Formula  Space group  System  Functional  Mean electron effective mass [electron masses]
TaNbLi2O6  R-3  ordered R-3 structure with 100% unlike-atom pairs  PBEsol  3.00
Mg2Pb3Se5  I4/mmm  -0.8% uniaxial strain along [100]  optB88-vdW  0.20
LiAgCl2  P4/mmm  -  PBEsol  0.29
Na3SbO4  P-43n  (111) in-plane biaxial strain of +2%  PW91  0.44